crystal	symmetry	case	method	result
Cu2ZnSiTe2Se2	C2, monoclinic	-	HSE06	electronic contribution to the dielectric constant 8.05; frequency of the lowest Γ-point optical mode 61 1/cm; top of the phonon spectrum at Γ with the LO–TO correction applied 409 1/cm
γ-Fe2SiO4	Fd-3m, cubic	-	r2SCAN+U	min. optical phonon freq. 144 1/cm
Ba2ZnO3	C2/c	-	r²SCAN	G 37 GPa; Young's modulus E 96 GPa
RhPt3Bi8 (001)	P2/m, monoclinic	-	r2SCAN+rVV10	surface energy per unit area 0.94 J m-2
BaB6	Pm-3m	(100) surface	r²SCAN	surface energy per unit area 2.45 J m-2
Sr3Ag	Pnma	-	G0W0@r2SCAN	G0W0 electron lifetime at 2 eV 2.81 fs; electron inelastic mean free path λ at 2 eV in the G0W0 approximation 0.5 nm; electron inelastic mean free path λ at 5 eV in the G0W0 approximation 0.1 nm; G0W0 hole lifetime at 2 eV 1.7 fs; G0W0 hole inelastic mean free path at 2 eV 0.6 nm
SrGaN	P4/nmm, tetragonal	-	r²SCAN	atomic volume 18.7 Å³/atom
BiInTe	Pnma	-	G0W0@r2SCAN (with r2SCAN's spin-orbit coupling added)	calculated direct QP gap (G₀W₀+SOC) 0.54 eV; calculated minimum direct gap minus fundamental gap from G0W0 with spin-orbit coupling 0.03 eV